Calculated properties

When a Cl atom (in Cl3H2HfO2Y; bonded to Hf; accepting an H bond from O; one of 3 alike) of the adsorbed product of the step Y-O-H* + HfCl4 → Y-O-HfCl3* + HCl (earlier: YCp3 binds at O-H and loses Cp as CpH, then H2O replaces the grafted group's Cp with OH, releasing CpH (twice)) on α-cristobalite SiO2(101) with 4.9 single silanols per nm² (coverage 0.61 per nm²) is calculated with r²SCAN ΔSCF on r²SCAN+rVV10 geometries (remark: its lab check passed, but had no case like this; one OH had gained or lost an atom beforehand, which the equation doesn't show; the product may have lower forms), the E<sub>B</sub>(Cl 2p3/2) (adsorbate-free surface E<sub>vac</sub> = 0, calibrated to one experimental line) is 205.39 eV.

We ran RPBE ΔSCF on r²SCAN+rVV10 geometries on a Cl atom (bonded to Si; one of 2 alike) of intact adsorbed Si2Cl6 on bare Mo(110) surface (adsorption density 0.89 nm⁻²) (remark: its lab check passed, but had no case like this; at best metastable, as a reacted form is lower; a charge-transfer final state, so the main line may lie higher) and found that its Cl 2p3/2 binding energy (referenced to the Fermi level, calibrated to one measured line) is 200.43 eV.

We ran r²SCAN ΔSCF on r²SCAN+rVV10 geometries on a surface Cl atom (bonded to Si; 0.1 Å below the surface's top heavy atom; one of 4 alike) of Si0.5Ge0.5(100)-(2×1), with one Cl on each dimer atom (remark: one random arrangement of the alloy) and found that its binding energy E<sub>b</sub> of the chlorine 2p3/2 level with respect to the vacuum level on a scale anchored to one measured peak is 204.76 eV.

We ran PBEsol ΔSCF on r²SCAN+rVV10 geometries on a Cl atom (bonded to Al and 2 Ru of the surface; one of 2 alike) of reacted GaCl3 (split into ClGa (on Ru) and 2 × Cl (on Al and Ru)) on bare RuAl(110) (coverage 1.00 per nm²) (remark: its lab check passed, but had no case like this; other products may be lower) and found that its Cl 2p3/2 binding energy (referenced to the Fermi level, calibrated to one measured line) is 198.98 eV.

We ran r²SCAN ΔSCF on r²SCAN+rVV10 geometries on a Cl atom (bonded to Si, and to Al of the surface; one of 2 alike) of intact adsorbed SiH2Cl2 on bare alpha-Al<sub>2</sub>O<sub>3</sub> (0001) (adsorption density 0.73 nm⁻²) (remark: its lab check passed, but had no case like this; at best metastable, as a reacted form is lower) and found that its E<sub>B</sub>(Cl 2p3/2) (adsorbate-free surface E<sub>vac</sub> = 0, calibrated to one experimental line) is 206.62 eV.

When a Cl atom (bonded to Si) of intact adsorbed SiCl2 on bare Ru(0001) surface (adsorption density 0.99 nm⁻²) is calculated with r²SCAN ΔSCF on r²SCAN+rVV10 geometries (remark: its lab check passed, but had no case like this; at best metastable, as a reacted form is lower), the Cl 2p3/2 binding energy (referenced to the Fermi level, calibrated to one measured line) is 198.74 eV.

We ran r²SCAN ΔSCF on r²SCAN+rVV10 geometries on a Cl atom (bonded to Al and 2 Ni of the surface) of reacted MoOCl4 (split into Cl3MoO (on Al and Ni) and Cl (on Al and Ni)) on bare NiAl(110) (coverage 1.08 per nm²) (remark: its lab check passed, but had no case like this; other products may be lower) and found that its Cl 2p3/2 binding energy (referenced to the Fermi level, calibrated to one measured line) is 198.92 eV.

We ran RPBE ΔSCF on r²SCAN+rVV10 geometries on a Cl atom (bonded to Mo) of intact adsorbed MoO2Cl2 on bare W(110) surface (adsorption density 0.88 nm⁻²) (remark: its lab check passed, but had no case like this; partly dissociated, with a bond stretched by over 18%; at best metastable, as a reacted form is lower) and found that its Cl 2p3/2 binding energy (referenced to the Fermi level, calibrated to one measured line) is 197.88 eV.

We ran RPBE ΔSCF on r²SCAN+rVV10 geometries on a Cl atom (bonded to Ti and Si of the surface) of reacted Si2Cl6 (split into Cl2Si2 (on Si and Ti), 3 × Cl (on Ti) and Cl (on Si and Ti)) on bare (001) surface of C54-TiSi<sub>2</sub> (adsorption density 0.64 nm⁻²) (remark: its lab check passed, but had no case like this; the thin slab distorts; the surface is metastable, as it has a lower form; other products may be lower) and found that its Cl 2p3/2 binding energy (referenced to the Fermi level, calibrated to one measured line) is 198.35 eV.

We ran PBEsol ΔSCF on r²SCAN+rVV10 geometries on a Cl atom (in Cl3Zr; bonded to Zr; accepting an H bond from N; one of 2 alike) of the adsorbed product of the step N-H* + ZrCl4 → N-ZrCl3* + HCl on β-Si3N4(0001) with 6.0 NH2 and 6.0 NH per nm² (coverage 0.67 per nm²) (remark: its lab check passed, but had no case like this; the product may have lower forms) and found that its E<sub>B</sub>(Cl 2p3/2) (adsorbate-free surface E<sub>vac</sub> = 0, calibrated to one experimental line) is 201.61 eV.

We ran r²SCAN ΔSCF on r²SCAN+rVV10 geometries on a Cl atom (bonded to 3 Co of the surface) of reacted MoCl5 (split into Cl4Mo (on Co) and Cl (on Co)) on bare Co(0001) (coverage 1.19 per nm²) (remark: its lab check passed, but had no case like this; other products may be lower) and found that its Cl 2p3/2 binding energy (referenced to the Fermi level, calibrated to one measured line) is 198.49 eV.

When a Cl atom (bonded to Ti; accepting an H bond from O; one of 4 alike) of intact adsorbed TiCl4 on hydroxyl-covered MgO(111) bearing 13.1 bridge-bonded OH per nm² (adsorption density 1.09 nm⁻²) is calculated with PBEsol ΔSCF on r²SCAN+rVV10 geometries (remark: its lab check passed, but had no case like this; a bond of the surface opens), the E<sub>B</sub>(Cl 2p3/2) (adsorbate-free surface E<sub>vac</sub> = 0, calibrated to one experimental line) is 201.07 eV.

We ran PBEsol ΔSCF on r²SCAN+rVV10 geometries on a Cl atom (bonded to 3 Cu of the surface) of reacted SiHCl3 (split into Cl2HSi (on Cu) and Cl (on Cu)) on bare Cu(111) (coverage 1.14 per nm²) (remark: its lab check passed, but had no case like this; other products may be lower) and found that its Cl 2p3/2 binding energy (referenced to the Fermi level, calibrated to one measured line) is 198.30 eV.

We ran RPBE ΔSCF on r²SCAN+rVV10 geometries on a Cl atom (bonded to Hf; one of 2 alike) of intact adsorbed HfCl4 on Ir(111), with a quarter layer of O in fcc hollows (2×2) (coverage 0.98 per nm²) (remark: its lab check passed, but had no case like this) and found that its Cl 2p3/2 binding energy (referenced to the Fermi level, calibrated to one measured line) is 198.05 eV.

We ran r²SCAN ΔSCF on r²SCAN+rVV10 geometries on a surface Cl atom (bonded to Ti; level with the surface's top heavy atom; one of 3 alike) of chlorinated rutile TiO2(110), with 2.6 terminal Cl and 2.6 bridging Cl per nm² (remark: its lab check passed, but had no case like this) and found that its binding energy E<sub>b</sub> of the chlorine 2p3/2 level with respect to the vacuum level on a scale anchored to one measured peak is 204.16 eV.

When a surface Cl atom (bonded to 3 Hf; 1.0 Å below the surface's top heavy atom; one of 3 alike) of chlorinated monoclinic HfO2(-111), with 2.3 terminal Cl and 6.9 bridging Cl per nm² is calculated with HSE06 ΔSCF on r²SCAN+rVV10 geometries (remark: its lab check passed, but had no case like this), the binding energy E<sub>b</sub> of the chlorine 2p3/2 level with respect to the vacuum level on a scale anchored to one measured peak is 206.20 eV.

When a Cl atom (in Cl3Hf; bonded to Hf; accepting an H bond from O) of the adsorbed product of the step O-H* + HfCl4 → O-HfCl3* + HCl on hydroxylated (010) surface of β-Ga<sub>2</sub>O<sub>3</sub> with OH densities of 5.8 nm⁻² (terminal) and 5.8 nm⁻² (bridging) (adsorption density 0.73 nm⁻²) is calculated with HSE06 ΔSCF on r²SCAN+rVV10 geometries (remark: its lab check passed, but had no case like this; the product may have lower forms), the E<sub>B</sub>(Cl 2p3/2) (adsorbate-free surface E<sub>vac</sub> = 0, calibrated to one experimental line) is 204.23 eV.

We ran r²SCAN ΔSCF on r²SCAN+rVV10 geometries on a Cl atom (in Cl3OW; bonded to W, and to Ni of the surface; one of 2 alike) of reacted WOCl4 (split into Cl3OW (on Ni and Si) and Cl (on Si)) on bare (010) surface of NiSi (space group Pnma, b < a and b < c) (adsorption density 0.89 nm⁻²) (remark: its lab check passed, but had no case like this; the thin slab distorts; the surface is metastable, as it has a lower form; other products may be lower) and found that its Cl 2p3/2 binding energy (referenced to the Fermi level, calibrated to one measured line) is 198.34 eV.

We ran RPBE ΔSCF on r²SCAN+rVV10 geometries on a Cl atom (in C2H6ClSi; bonded to Si) of reacted SiMe2Cl2 (split into C2H6ClSi (on Co) and Cl (on Co and Si)) on clean CoSi<sub>2</sub>(111) with the surface stacking sequence Si/Co/Si (adsorption density 0.91 nm⁻²) (remark: its lab check passed, but had no case like this; other products may be lower) and found that its Cl 2p3/2 binding energy (referenced to the Fermi level, calibrated to one measured line) is 198.29 eV.

We ran r²SCAN ΔSCF on r²SCAN+rVV10 geometries on a Cl atom (in AlCl2; bonded to Al, and to Zr of the surface) of reacted AlCl3 (split into AlCl2 (on O and Zr) and Cl (on Zr)) on bare, unpassivated (-111) surface of the monoclinic polymorph of ZrO<sub>2</sub> (adsorption density 0.75 nm⁻²) (remark: its lab check passed, but had no case like this; other products may be lower) and found that its E<sub>B</sub>(Cl 2p3/2) (adsorbate-free surface E<sub>vac</sub> = 0, calibrated to one experimental line) is 204.30 eV.

When a Cl atom (in Cl3Si; bonded to Si; one of 3 alike) of the adsorbed product of the step Si-H* + SiCl4 → Si-SiCl3* + HCl on H-terminated Si(100)-(2×1) (one H per dimer atom) (adsorption density 0.85 nm⁻²) is calculated with HSE06 ΔSCF on r²SCAN+rVV10 geometries (remark: its lab check passed, but had no case like this; the product may have lower forms), the E<sub>B</sub>(Cl 2p3/2) (adsorbate-free surface E<sub>vac</sub> = 0, calibrated to one experimental line) is 204.46 eV.

We ran HSE06 ΔSCF on r²SCAN+rVV10 geometries on a Cl atom (bonded to Hf; accepting an H bond from O; Cl-Hf 2.54 Å; one of 3 alike) of intact adsorbed HfCl4 on InGaZnO<sub>4</sub> (amorphous, 6.9 surface OH per nm²) (adsorption density 0.86 nm⁻²) (remark: its lab check passed, but had no case like this; one small patch, and a learned potential made the glass; the surface is metastable, as it has a lower form; a bond of the surface opens) and found that its E<sub>B</sub>(Cl 2p3/2) (adsorbate-free surface E<sub>vac</sub> = 0, calibrated to one experimental line) is 202.76 eV.

When a Cl atom (in Cl2MoO; bonded to Mo, and to Al of the surface) of the adsorbed product of the step MoO2Cl2 → MoOCl2* + O* on bare Al(111) surface (adsorption density 0.91 nm⁻²) is calculated with RPBE ΔSCF on r²SCAN+rVV10 geometries (remark: its lab check passed, but had no case like this; the product may have lower forms), the Cl 2p3/2 binding energy (referenced to the Fermi level, calibrated to one measured line) is 198.83 eV.